{"compound": "layer-ordered Zr-doped m-HfO2 (P21/c, 75% of cations, consecutive cation planes filled in turn normal to the polar phase's a direction)", "system": "relaxed lattice, Zr24Hf8O64 simulation cell", "method": "r2SCAN+rVV10", "pseudocubic lattice parameter, shortest axis [angstrom]": 5.118, "second-longest pseudocubic lattice parameter [angstrom]": 5.220, "max(a_pc, b_pc, c_pc) [angstrom]": 5.281}
{"compound": "polar orthorhombic (Pca21) HfO2 with Mg on 3.12% of the cation sites and compensating vacancies on 1.56% of the O sites", "system": "in-plane lattice fixed to the polar phase's (111) plane at -2% biaxial strain, most stable orientation of this phase, one Hf31MgO63 special quasirandom structure", "method": "r2SCAN+rVV10", "remark": "not checked against measurements", "pseudocubic lattice parameter, shortest axis [angstrom]": 4.987, "second-longest pseudocubic lattice parameter [angstrom]": 5.022, "max(a_pc, b_pc, c_pc) [angstrom]": 5.178}
{"compound": "(Lu, Ta):HfO2, antipolar orthorhombic Pbca, Lu/(all cations) = 3.12%, Ta/(all cations) = 3.12%", "system": "zero stress, one Hf30LuTaO64 special quasirandom structure (SQS)", "method": "LDA", "remark": "not checked against measurements", "pseudocubic lattice parameter, shortest axis [angstrom]": 4.950, "second-longest pseudocubic lattice parameter [angstrom]": 5.003, "max(a_pc, b_pc, c_pc) [angstrom]": 5.178}
{"compound": "Hf0.5Zr0.5O2 (Pca2₁)", "system": "in-plane lattice fixed to the polar phase's (111) plane at 0% biaxial strain, most stable orientation of this phase, one Hf16Zr16O64 special quasirandom structure", "method": "r2SCAN", "remark": "not checked against measurements", "pseudocubic lattice parameter, shortest axis [angstrom]": 5.052, "second-longest pseudocubic lattice parameter [angstrom]": 5.078, "max(a_pc, b_pc, c_pc) [angstrom]": 5.265}
{"compound": "antipolar orthorhombic Pbca HfO2 with a titanium cation fraction of 25%", "system": "zero stress, one Hf24Ti8O64 special quasirandom structure (SQS)", "method": "PBEsol", "remark": "not checked against measurements", "pseudocubic lattice parameter, shortest axis [angstrom]": 4.914, "second-longest pseudocubic lattice parameter [angstrom]": 4.985, "max(a_pc, b_pc, c_pc) [angstrom]": 5.154}
{"compound": "t-Hf0.5Zr0.5O2 (space group P42/nmc) co-doped with 6.25% La and 3.12% Si on cation sites plus 1.56% compensating V_O per O site", "system": "zero stress, one Zr15Hf14La2SiO63 special quasirandom structure (SQS)", "method": "r2SCAN+rVV10", "remark": "not checked against measurements", "pseudocubic lattice parameter, shortest axis [angstrom]": 5.104, "second-longest pseudocubic lattice parameter [angstrom]": 5.108, "max(a_pc, b_pc, c_pc) [angstrom]": 5.183}
{"compound": "antipolar orthorhombic (Pbca) HfO2 with Ce on 12.5% of the cation sites, with the dopants clustered on neighbouring sites", "system": "relaxed lattice, Hf28Ce4O64 simulation cell", "method": "LDA", "pseudocubic lattice parameter, shortest axis [angstrom]": 5.011, "second-longest pseudocubic lattice parameter [angstrom]": 5.057, "max(a_pc, b_pc, c_pc) [angstrom]": 5.210}
{"compound": "tetragonal (P42/nmc) Hf0.5Zr0.5O2 with Gd on 6.25% of the cation sites, Si on 3.12% of the cation sites and compensating vacancies on 1.56% of the O sites", "system": "stress-free, one quasi-random Zr15Hf14Gd2SiO63 cell", "method": "LDA", "remark": "not checked against measurements", "pseudocubic lattice parameter, shortest axis [angstrom]": 5.039, "second-longest pseudocubic lattice parameter [angstrom]": 5.040, "max(a_pc, b_pc, c_pc) [angstrom]": 5.091}
{"compound": "antipolar orthorhombic Pbca Hf0.5Zr0.5O2 with a tellurium cation fraction of 12.5%", "system": "zero stress, one Hf14Zr14Te4O64 special quasirandom structure (SQS)", "method": "r2SCAN+rVV10", "remark": "not checked against measurements", "pseudocubic lattice parameter, shortest axis [angstrom]": 5.056, "second-longest pseudocubic lattice parameter [angstrom]": 5.099, "max(a_pc, b_pc, c_pc) [angstrom]": 5.278}
{"compound": "tetragonal (P42/nmc) HfO2 with Ca on 6.25% of the cation sites and compensating vacancies on 3.12% of the O sites", "system": "clamped to the polar phase's (111) plane at +2% biaxial strain, in its own lowest orientation, one quasi-random Hf30Ca2O62 cell", "method": "r2SCAN+rVV10", "remark": "not checked against measurements; the tetragonal cell is distorted, and is tetragonal only on average", "pseudocubic lattice parameter, shortest axis [angstrom]": 5.088, "second-longest pseudocubic lattice parameter [angstrom]": 5.143, "max(a_pc, b_pc, c_pc) [angstrom]": 5.158}
{"compound": "O-deficient monoclinic Hf0.5Zr0.5O2 (P21/c) with 1.56% of O sites vacant and uncompensated", "system": "in-plane lattice fixed to the polar phase's (001) plane at +2% biaxial strain, most stable orientation of this phase, one Hf16Zr16O63 special quasirandom structure", "method": "LDA", "remark": "not checked against measurements", "pseudocubic lattice parameter, shortest axis [angstrom]": 5.090, "second-longest pseudocubic lattice parameter [angstrom]": 5.097, "max(a_pc, b_pc, c_pc) [angstrom]": 5.301}
{"compound": "t-HfO2 (space group P42/nmc) co-doped with 6.25% Gd and 3.12% Ti on cation sites plus 1.56% compensating V_O per O site", "system": "zero stress, one Hf29Gd2TiO63 special quasirandom structure (SQS)", "method": "PBEsol", "remark": "not checked against measurements", "pseudocubic lattice parameter, shortest axis [angstrom]": 5.076, "second-longest pseudocubic lattice parameter [angstrom]": 5.077, "max(a_pc, b_pc, c_pc) [angstrom]": 5.140}
{"compound": "non-polar orthorhombic Pbcn polymorph of HfO2 with 3.12 cat.% Sn and uncompensated vacancies on 1.56% of O sites", "system": "zero stress, one Hf31SnO63 special quasirandom structure (SQS)", "method": "r2SCAN+rVV10", "remark": "not checked against measurements", "pseudocubic lattice parameter, shortest axis [angstrom]": 4.904, "second-longest pseudocubic lattice parameter [angstrom]": 5.199, "max(a_pc, b_pc, c_pc) [angstrom]": 5.703}
{"compound": "P42/nmc tetragonal ZrO2 containing 9.38% cerium on the metal sites", "system": "zero stress, one Zr29Ce3O64 special quasirandom structure (SQS)", "method": "HSE06", "remark": "not checked against measurements", "pseudocubic lattice parameter, shortest axis [angstrom]": 5.106, "second-longest pseudocubic lattice parameter [angstrom]": 5.109, "max(a_pc, b_pc, c_pc) [angstrom]": 5.223}
{"compound": "antipolar orthorhombic Pbca Hf0.5Zr0.5O2 with a cerium cation fraction of 6.25%", "system": "in-plane lattice fixed to the polar phase's (001) plane at -3% biaxial strain, most stable orientation of this phase, one Hf15Zr15Ce2O64 special quasirandom structure", "method": "PBEsol", "remark": "not checked against measurements", "pseudocubic lattice parameter, shortest axis [angstrom]": 4.909, "second-longest pseudocubic lattice parameter [angstrom]": 5.103, "max(a_pc, b_pc, c_pc) [angstrom]": 5.299}
{"compound": "O-deficient monoclinic Hf0.5Zr0.5O2 (P21/c) with 6.25% of O sites vacant and uncompensated", "system": "zero stress, one Hf16Zr16O60 special quasirandom structure (SQS)", "method": "HSE06", "remark": "not checked against measurements", "pseudocubic lattice parameter, shortest axis [angstrom]": 5.123, "second-longest pseudocubic lattice parameter [angstrom]": 5.193, "max(a_pc, b_pc, c_pc) [angstrom]": 5.274}